formula  symmetry  case  method  remark  magnetic moment per atom [μ_B/atom]
α-Fe(110) slab  -  5.9 Å film  DFT-r2SCAN  -  2.82
GdPdTl(10-10) slab  P-62m  20.0 Å film  DFT-PBEsol  -  2.39
NbCo₂Ni  R-3m  -  DFT-r2SCAN  -  0.24
FeCoNi₃  Cm  -  r2SCAN+rVV10  -  1.38
Hf2Mn3Ge  P63/mmc  (10-10) surface, 4.3 Å film  DFT-PBEsol  -  0.70
TiAu₂(101) slab  I4/mmm  9.5 Å film  r2SCAN+D3(BJ)-ATM  -  0.32
Co₂NiAl₃(11-20) slab  P3m1  4.0 Å film  DFT-r2SCAN  -  0.59
K₂IrO₄(001) slab  C2/m  17.4 Å film  DFT-HSE06  -  0.14
ScCoFeGe₂(100) slab  I-4m2  3.9 Å film  DFT-r2SCAN  -  0.63
Al₂VO₅(001) slab  Cmcm  9.6 Å film  DFT-HSE06  -  0.12
PtNi₆Zn₂  C2/m  -  DFT-r2SCAN  -  0.37
NiPSe₃  R-3  isolated sheet, 1 layer  rev-vdW-DF2  not the ground state  0.19